YSc4Hf intermetallic (Amm2) by DFT-PBEsol => lattice parameter along the a axis 5.132 Å, b lattice parameter 3.278 Å, c 17.29 Å, crystallographic density D_x 5.106 g cm⁻³, nearest-neighbor distance averaged over all atoms 3.171 Å, closest atom–atom distance 3.145 Å
Ba2TiO4 (barium titanium oxide) (P21/c), Br_{O} (site 1 of 4), 1 in every 16 substituted by DFT-HSE06 => lattice parameter along the a axis 6.300 Å, b lattice parameter 7.727 Å, c 12.48 Å, mean distance between the dopant and the closest atom 2.663 Å, per-atom volume change ΔV/V_0 6.192 %
Cd5ZnS3Te3 (Cm), In substituting for Cd (site 2 of 5), 1 in 15 by DFT-r2SCAN => lattice parameter along the a axis 16.15 Å, b lattice parameter 4.380 Å, c 10.24 Å, ⟨d⟩ from the doped site to its 4 NNs 2.721 Å, per-atom volume change ΔV/V_0 0.988 %
Ba3NbFe2O9 (barium niobium iron oxide) (P-3m1), La_{Ba} (site 2 of 2), x_La = 11.1% by DFT-PBEsol => lattice parameter along the a axis 5.580 Å, c 6.868 Å, ⟨d⟩ from the doped site to its 12 NNs 2.713 Å, per-atom volume change ΔV/V_0 -0.585 %
ilmenite-type ZnGeO3, Pb_{Zn}, 1 in every 8 substituted by DFT-r2SCAN => lattice parameter along the a axis 5.019 Å, c 14.20 Å, ⟨d⟩ from the doped site to its 3 NNs 2.273 Å, per-atom volume change ΔV/V_0 4.677 %
Na2ZnGeO4 (Pc) by DFT-HSE06 => lattice parameter along the a axis 5.359 Å, b lattice parameter 5.623 Å, c 8.895 Å
Y2VAsO8 (I-4m2) by DFT-r2SCAN => lattice parameter along the a axis 7.101 Å, c 6.307 Å
Pd7Cu2 (P-31m) by DFT-r2SCAN => lattice parameter along the a axis 4.722 Å, c 6.642 Å
w-BN (P63mc), As_{B}, 1 in every 36 substituted by DFT-r2SCAN => lattice parameter along the a axis 2.564 Å, c 4.280 Å, ⟨d⟩ from the doped site to its 4 NNs 1.910 Å, per-atom volume change ΔV/V_0 3.352 %
TaCrAlC (P63mc) by DFT-r2SCAN => lattice parameter along the a axis 2.979 Å, c 13.20 Å, crystallographic density D_x 8.902 g cm⁻³, nearest-neighbor distance averaged over all atoms 2.193 Å, closest atom–atom distance 1.972 Å
Pd4In3 intermetallic (R-3), Pb_{In}, 1 in every 12 substituted by DFT-r2SCAN => lattice parameter along the a axis 12.29 Å, c 5.591 Å, ⟨d⟩ from the doped site to its 14 NNs 3.088 Å, per-atom volume change ΔV/V_0 1.374 %
Ti4O5 (I4/m), C substituting for O (5-fold site), 5% C by DFT-r2SCAN => lattice parameter along the a axis 6.609 Å, c 4.142 Å, ⟨d⟩ from the doped site to its 5 NNs 2.035 Å, per-atom volume change ΔV/V_0 0.369 %